- fcc Al Σ7 (321)[1̄11] symmetric tilt GB with Cd substituted for Al, 52-site bicrystal, 4.9 Å wide at its narrowest, GBs every 14 Å, one Cd atom per 0.30 nm² of GB, strained along the GB normal at 0 K with lateral lattice constants fixed, ε = 0 at the pristine bicrystal length, positive = tensile: PBEsol (remark: not fully relaxed) normal component of stress at 16.5% extension 5.3 GPa, normal component of stress at 24% extension 5.3 GPa
- Te replacing Cu at the Σ5 [001](210) symmetrical tilt boundary of fcc Cu, 30-site bicrystal, 3.6 Å wide at its narrowest, GBs every 12 Å, one Te atom per 0.14 nm² of GB, strained along the GB normal at 0 K with lateral lattice constants fixed, ε = 0 at the pristine bicrystal length, positive = tensile: PBEsol (remark: not fully relaxed) normal component of stress at 21% extension 7.2 GPa, normal component of stress at 24% extension 7.7 GPa